Calculated properties

compound & symmetry & case & theory & result \\
\hline
AuCuSn2 & P-6m2 & -3% [1-100] uniaxial strain, lateral dimensions fixed & DFT (PBEsol) & average distance from each atom to its closest neighbor 2.614 Å; minimum distance from Au to its nearest neighbors 2.615 Å; longest Au–neighbour distance in the first coordination sphere 2.846 Å \\
TiWO5 & Pmn21 & (100)-plane biaxial strain: +0.75% & DFT (PBE) & volume 13.7 Å³/atom \\